First-principles data

- FeCrW (Imma), substitutional niobium impurity at the tungsten site (NbW), 1/12 substitution: r2SCAN ΔE_sub -0.23 eV
- AlWNb2C2 (P6_3mc), substitutional indium impurity at the aluminum site (InAl), 1/8 substitution: r2SCAN+rVV10 ΔE_sub 0.53 eV
- AgIrMo5Ti (Pmm2), substitutional magnesium impurity at the silver site (MgAg), 1/4 substitution: PBEsol ΔE_sub -0.26 eV
- Hf3Te2 (I4/mmm), substitutional iridium impurity at the hafnium site (IrHf) (10-fold site), 1/15 substitution: MACE-MPA-0 (machine-learned potential) (remark: doubtful: it includes the strain energy of another functional's geometry) ΔE_sub -0.06 eV
- AgNCO (P2_1/m), substitutional antimony impurity at the silver site (SbAg), 1/8 substitution: r2SCAN+D3(BJ)-ATM (remark: doubtful: it includes the strain energy of another functional's geometry) ΔE_sub 1.44 eV
- B1 scandium nitride, substitutional germanium impurity at the scandium site (GeSc), 1/27 substitution: r2SCAN ΔE_sub 5.88 eV
- Ni3C (R-3c), N substituting for C, 1 in 8: MACE-MPA-0 (machine-learned potential) ΔE_sub -0.23 eV
- In4PAsSb2 (P3m1), Bi substituting for As, 1 in 4: LDA (remark: doubtful: it includes the strain energy of another functional's geometry) ΔE_sub 0.56 eV
- Na2YBiTe4 (P2/m), Pb substituting for Bi, 1 in 4: MS0 (remark: doubtful: it includes the strain energy of another functional's geometry) ΔE_sub 0.43 eV
- ordered Ta2.5Nb0.5Rh (P-4m2), substitutional titanium impurity at the niobium site (TiNb), 1/4 substitution: PBEsol ΔE_sub -0.36 eV
- SrZnSi (P63/mmc), Ga substituting for Si, 1 in 8: PET-OMat-S (machine-learned potential) ΔE_sub 0.44 eV
- 3R-silver indium oxide, substitutional thallium impurity at the indium site (TlIn), 1/7 substitution: rev-vdW-DF2 (remark: doubtful: it includes the strain energy of another functional's geometry) ΔE_sub 2.47 eV
- In5Al3P3As5 (Pm), Sb substituting for As (site 5 of 5), 1 in 10: HSE06 (remark: doubtful: it includes the strain energy of another functional's geometry) ΔE_sub 0.71 eV
- In2Ni4Sr (I4/mcm), substitutional lead impurity at the indium site (PbIn), 1/8 substitution: HSE06 (remark: doubtful: it includes the strain energy of another functional's geometry) ΔE_sub 0.31 eV
- half-Heusler AlLiSi, substitutional antimony impurity at the silicon site (SbSi), 1/16 substitution: r2SCAN+SOC ΔE_sub 0.35 eV
- V2MgO4 (I4_1/amd), substitutional bismuth impurity at the magnesium site (Bi_Mg), 1/4 substitution: r2SCAN (remark: not the ground state) ΔE_sub 5.46 eV